DFT results

SiOCH, modeled as methylated amorphous SiO2 with 2.8 Si-CH3 and 1.4 OH per nm², MoCl5 adsorbed, 1.45 nm² surface unit cell
functional: transition-state theory on rev-vdW-DF2//r²SCAN+rVV10
remark: not checked against measurements; one patch of a glass that a learned potential made; the slab may have a lower form
Arrhenius E_a for molecular desorption at 250 °C: 0.54 eV
log10 of the molecular desorption rate constant in s⁻¹ at 150 °C: 11.1
log10 of the molecular desorption rate constant in s⁻¹ at 250 °C: 12.3

bare W(110), tetrakis(dimethylamido)zirconium adsorbed on a full inhibitor layer of butanethiol (bound by BuSH → C4H9* + S* + ½ H2; 2.7 per nm²), less one molecule per cell,, 1.48 nm² cell
functional: transition-state theory on rev-vdW-DF2//r²SCAN+rVV10
remark: not checked against measurements; its electronic state is in doubt; with estimated vibrations
Arrhenius E_a for molecular desorption at 250 °C: 0.83 eV
log10 of the molecular desorption rate constant in s⁻¹ at 150 °C: 9.0
log10 of the molecular desorption rate constant in s⁻¹ at 250 °C: 11.0
log10 of the molecular desorption rate constant in s⁻¹ at 350 °C: 12.2

NH2/NH-terminated amorphous Si3N4 (4.3 NH2/nm², 4.3 NH/nm²), HCOOH adsorbed, 1.16 nm² surface unit cell
functional: transition-state theory on rev-vdW-DF2//r²SCAN+rVV10
remark: not checked against measurements; one patch of a glass that a learned potential made; the slab has a lower form
Arrhenius E_a for molecular desorption at 250 °C: 0.88 eV
log10 of the molecular desorption rate constant in s⁻¹ at 150 °C: 7.0
log10 of the molecular desorption rate constant in s⁻¹ at 250 °C: 9.0
log10 of the molecular desorption rate constant in s⁻¹ at 350 °C: 10.4
log10 of the molecular desorption rate constant in s⁻¹ at 450 °C: 11.3

bare molybdenum(110), (dimethylamino)dimethyl(octyl)silane adsorbed, 1.54 nm² surface unit cell
functional: transition-state theory on optB88-vdW//r²SCAN+rVV10
remark: not checked against measurements; crowded by its periodic images
Arrhenius E_a for molecular desorption at 250 °C: 2.03 eV
log10 of the molecular desorption rate constant in s⁻¹ at 150 °C: -3.3
log10 of the molecular desorption rate constant in s⁻¹ at 250 °C: 1.4
log10 of the molecular desorption rate constant in s⁻¹ at 350 °C: 4.5
log10 of the molecular desorption rate constant in s⁻¹ at 450 °C: 6.7

bare copper(111), ethanethiol adsorbed, 0.88 nm² surface unit cell
functional: transition-state theory on rev-vdW-DF2//r²SCAN+rVV10
remark: this method missed its lab check on desorption
Arrhenius E_a for molecular desorption at 250 °C: 0.64 eV
log10 of the molecular desorption rate constant in s⁻¹ at 150 °C: 8.6
log10 of the molecular desorption rate constant in s⁻¹ at 250 °C: 10.1
log10 of the molecular desorption rate constant in s⁻¹ at 350 °C: 11.1
log10 of the molecular desorption rate constant in s⁻¹ at 450 °C: 11.8

hydroxylated monoclinic ZrO2(-111) with 4.5 bridging OH nm⁻², (ethylcyclopentadienyl)(pyrrolyl)ruthenium adsorbed, 1.33 nm² surface unit cell
functional: transition-state theory on rev-vdW-DF2//r²SCAN+rVV10
remark: not checked against measurements
Arrhenius E_a for molecular desorption at 250 °C: 1.30 eV
log10 of the molecular desorption rate constant in s⁻¹ at 150 °C: 3.1
log10 of the molecular desorption rate constant in s⁻¹ at 250 °C: 6.1
log10 of the molecular desorption rate constant in s⁻¹ at 350 °C: 8.1
log10 of the molecular desorption rate constant in s⁻¹ at 450 °C: 9.5

amorphous Al2O3 surface bearing 7.2 OH groups per nm², tricarbonyl(cycloheptatriene)molybdenum adsorbed on a full inhibitor layer of (dimethylamino)trimethylsilane (bound by SiMe3(NMe2) + H* → SiC3H9* + C2H7N; 2.7 per nm²), 1.11 nm² surface unit cell
functional: transition-state theory on rev-vdW-DF2//r²SCAN+rVV10
remark: not checked against measurements; one patch of a glass that a learned potential made; the slab has a lower form; with estimated vibrations
Arrhenius E_a for molecular desorption at 250 °C: 0.60 eV
log10 of the molecular desorption rate constant in s⁻¹ at 150 °C: 10.8
log10 of the molecular desorption rate constant in s⁻¹ at 250 °C: 12.2
log10 of the molecular desorption rate constant in s⁻¹ at 350 °C: 13.1

bare ruthenium(0001), HfCl4 adsorbed on a full inhibitor layer of N,N-dimethylaniline (bound by PhNMe2 → C8H10N* + ½ H2; 1.9 per nm²), 1.57 nm² surface unit cell
functional: transition-state theory on rev-vdW-DF2//r²SCAN+rVV10
remark: not checked against measurements; with estimated vibrations
Arrhenius E_a for molecular desorption at 250 °C: 0.40 eV
log10 of the molecular desorption rate constant in s⁻¹ at 150 °C: 11.7
log10 of the molecular desorption rate constant in s⁻¹ at 250 °C: 12.6